VCoNiSi6 (I4mm), +2% biaxial strain in the (001) plane / PBE / volume: 14.0 Å³ per atom